PBEsol on rescaled r2SCAN geometries run on Cu in Fm-3m, cleavage along a (100) plane doped with Al at Cu sites, aluminum sheet concentration 3.92/nm², equivalent to 1 in every 4 primitive planar cells, neutral supercell, split at an interlayer distance of 1.79 Å (remark: not checked against measurements) finished: change in unrelaxed cleavage energy per Al atom with respect to the pristine crystal = -0.10 eV, maximum traction under rigid separation (estimated at the r2SCAN peak-traction opening) = 24.1 GPa, peak traction change Δσ_max/σ_max,0 relative to the pure crystal (estimated at the r²SCAN peak opening) = -3.3 %